Computed values

According to r2SCAN meta-GGA, a neutral missing magnesium atom (next to 3 S and 1 Se) in ordered MgS0.5Se0.5 (R3m, no. 160) (32-site supercell) has a net spin magnetic moment per cell of 2 μ_B and a maximum spin magnetic moment on a single atom of 0.381 μ_B.
According to r2SCAN meta-GGA, a neutral missing germanium atom in ordered Ge0.5Si0.5O2 (P2_1, no. 4) (24-site supercell) has a net spin magnetic moment per cell of 4 μ_B and a maximum spin magnetic moment on a single atom of 0.839 μ_B.
According to GGA-PBEsol, a neutral missing zinc atom (site 2 of 2) in ordered Mg0.25Zn0.75O (I-42m, no. 121) (32-site supercell) has a net spin magnetic moment per cell of 1.982 μ_B and a maximum spin magnetic moment on a single atom of 0.320 μ_B.
At the r²SCAN+rVV10 level, substitutional arsenic on the sulfur site in Hf2ZrS2Se4 (Cm, no. 8) (1/6 substitution) (remark: doubtful) shows a net spin magnetic moment per cell of 0.135 μ_B and a maximum spin magnetic moment on a single atom of 0.028 μ_B.
According to WC, Au substituting for Zn (next to 3 S and 1 Se) in CdZn2S2Se (P3m1) (1 in 8) (remark: doubtful) has a net spin magnetic moment per cell of 0.433 μ_B and a maximum spin magnetic moment on a single atom of 0.088 μ_B.
According to HSE03, substitutional gallium on the zinc site in K4ZnP2 (potassium zinc phosphide) (R-3m, no. 166) (1 in every 4, with +3% equibiaxial strain parallel to (0001) in the ordered crystal's frame) (remark: doubtful) has a net spin magnetic moment per cell of 1 μ_B.
According to GGA-PBE, a neutral Sc vacancy (site 1 of 2) in Sc4AlN5 (C2/m) (30-atom cell) (remark: doubtful) has a net spin magnetic moment per cell of 0.415 μ_B and a maximum spin magnetic moment on a single atom of 0.066 μ_B.
At the r2SCAN meta-GGA level, a neutral I vacancy in CsGeBr2I (Pm) (30-atom cell) shows a net spin magnetic moment per cell of 0.989 μ_B and a maximum spin magnetic moment on a single atom of 0.202 μ_B.
At the DFT-LDA level, substitutional indium on the cadmium site (site 2 of 2) in CdZn2Se3 (cadmium zinc selenide) (P3m1, no. 156) (1/6 substitution) (remark: doubtful) shows a net spin magnetic moment per cell of 0.333 μ_B and a maximum spin magnetic moment on a single atom of 0.121 μ_B.
At the GGA-PBE level, a neutral missing manganese atom in MnNiTi2O6 (manganese nickel titanium oxide) (R3, no. 146) (40-site supercell) shows a net spin magnetic moment per cell of 5 μ_B and a maximum spin magnetic moment on a single atom of 3.601 μ_B.
According to MS2, Al substituting for Hg in a sheet of HgSO4 (1 in 4) has a net spin magnetic moment per cell of 1 μ_B and a maximum spin magnetic moment on a single atom of 0.411 μ_B.
According to GGA-PBE, a neutral yttrium self-interstitial in half-Heusler YNiBi (24-site supercell) (remark: doubtful: the moment doesn't fit the electron count, so bands are partly filled on this k-mesh) has a net spin magnetic moment per cell of 0.610 μ_B and a maximum spin magnetic moment on a single atom of 0.051 μ_B.
At the GGA-PBE level, a neutral missing gallium atom (site 2 of 2) in ScGa2AlO6 (scandium gallium aluminum oxide) (Cm, no. 8) (30-site supercell) shows a net spin magnetic moment per cell of 3 μ_B and a maximum spin magnetic moment on a single atom of 0.523 μ_B.
At the r²SCAN+D3(BJ)-ATM level, substitutional carbon on the nitrogen site (site 2 of 6) in GaAl5N6 (gallium aluminum nitride) (Cm, no. 8) (1/18 substitution) shows a net spin magnetic moment per cell of 1 μ_B and a maximum spin magnetic moment on a single atom of 0.360 μ_B.
At the PBE0 level, a neutral Sb-on-Ga antisite in zinc-blende GaSb (F-43m) (32-atom cell) shows a net spin magnetic moment per cell of 0.000 μ_B and a maximum spin magnetic moment on a single atom of 0.000 μ_B.
According to r²SCAN+rVV10, a neutral molybdenum self-interstitial in ordered MoS0.25Se1.75 (P3m1, no. 156) (36-site supercell) (remark: doubtful: the moment doesn't fit the electron count, so bands are partly filled on this k-mesh) has a net spin magnetic moment per cell of 5.624 μ_B and a maximum spin magnetic moment on a single atom of 2.884 μ_B.
According to GGA-PBEsol, a neutral missing molybdenum atom in ordered W0.5Mo0.5O3 (P4/n, no. 85) (32-site supercell) has a net spin magnetic moment per cell of 6.001 μ_B and a maximum spin magnetic moment on a single atom of 1.327 μ_B.
At the GGA-PBE level, substitutional gallium on the zinc site (site 5 of 5) in HgZn5S5Te (P3m1, no. 156) (1/15 substitution) shows a net spin magnetic moment per cell of 0.928 μ_B and a maximum spin magnetic moment on a single atom of 0.242 μ_B.
At the GGA-PBEsol level, a neutral missing gallium atom (site 1 of 3) in InGa3AlP5 (indium gallium aluminum phosphide) (R3m, no. 160) (40-site supercell) (remark: doubtful) shows a net spin magnetic moment per cell of 0.950 μ_B.
At the r²SCAN+D3(BJ) level, substitutional titanium on the gallium site (next to 4 Sb) in In2Ga2AsSb3 (P1, no. 1) (1/8 substitution) (remark: doubtful: the moment doesn't fit the electron count, so bands are partly filled on this k-mesh) shows a net spin magnetic moment per cell of 0.756 μ_B and a maximum spin magnetic moment on a single atom of 0.708 μ_B.
At the PBE+D3(BJ) level, a neutral missing strontium atom in rock-salt SrSe (Fm-3m, no. 225) (32-site supercell) (remark: doubtful: the moment doesn't fit the electron count, so bands are partly filled on this k-mesh) shows a net spin magnetic moment per cell of 1.687 μ_B and a maximum spin magnetic moment on a single atom of 0.223 μ_B.
According to GGA-PBEsol, a neutral missing nitrogen atom in nitratine (NaNO3) (R-3c, no. 167) (40-site supercell) has a net spin magnetic moment per cell of 1 μ_B and a maximum spin magnetic moment on a single atom of 0.334 μ_B.
According to GGA-PBE, substitutional manganese on the silver site in rock-salt AgCl (Fm-3m, no. 225) (1/16 substitution) (remark: doubtful: the moment doesn't fit the electron count, so bands are partly filled on this k-mesh) has a net spin magnetic moment per cell of 4.965 μ_B and a maximum spin magnetic moment on a single atom of 4.432 μ_B.
At the GGA-PBEsol level, a neutral missing nitrogen atom (site 4 of 6) in Y4InAlN6 (yttrium indium aluminum nitride) (P3m1, no. 156) (36-site supercell) (remark: doubtful) shows a net spin magnetic moment per cell of 0.402 μ_B and a maximum spin magnetic moment on a single atom of 0.037 μ_B.
According to HSE06 hybrid DFT, a neutral missing oxygen atom (site 2 of 6) in monoclinic WO3 (P2_1/c, no. 14) (32-site supercell) (remark: doubtful) has a net spin magnetic moment per cell of 0.249 μ_B and a maximum spin magnetic moment on a single atom of 0.139 μ_B.
At the SCAN level, substitutional phosphorus on the carbon site in wurtzite SiC (1/24 substitution) (remark: doubtful) shows a net spin magnetic moment per cell of 0.407 μ_B and a maximum spin magnetic moment on a single atom of 0.006 μ_B.
According to LAK, a neutral N vacancy (next to 4 Sn) in GeSn5N8 (F-43m) (28-atom cell) (remark: doubtful: the moment doesn't fit the electron count, so bands are partly filled on this k-mesh) has a net spin magnetic moment per cell of 0.607 μ_B and a maximum spin magnetic moment on a single atom of 0.123 μ_B.
According to PBE+D3(BJ), substitutional bismuth on the tin site in TiSn2Se6 (titanium tin selenide) (P-3m1, no. 164) (1/8 substitution) (remark: doubtful) has a net spin magnetic moment per cell of 0.417 μ_B and a maximum spin magnetic moment on a single atom of 0.017 μ_B.
At the GGA-PBE level, substitutional indium on the molybdenum site (next to 4 S and 2 Se) in a sheet of ordered MoSe0.5S1.5 (x_In = 25%) shows a net spin magnetic moment per cell of 1 μ_B and a maximum spin magnetic moment on a single atom of 0.152 μ_B.
According to r2SCAN meta-GGA, a neutral missing carbon atom in Ba2Li2CS (P-6m2, no. 187) (24-site supercell) (remark: doubtful: the moment doesn't fit the electron count, so bands are partly filled on this k-mesh) has a net spin magnetic moment per cell of 1.413 μ_B and a maximum spin magnetic moment on a single atom of 0.026 μ_B.
At the GGA-PBEsol level, a neutral Mo vacancy in WMoS4 (P-6m2) (24-atom cell) (remark: doubtful) shows a net spin magnetic moment per cell of 0.000 μ_B and a maximum spin magnetic moment on a single atom of 0.000 μ_B.
According to GGA-PBE, a neutral missing thallium atom in TlAlF4 (thallium aluminum fluoride) (I4/mcm, no. 140) (24-site supercell) (remark: doubtful) has a net spin magnetic moment per cell of 0.333 μ_B and a maximum spin magnetic moment on a single atom of 0.097 μ_B.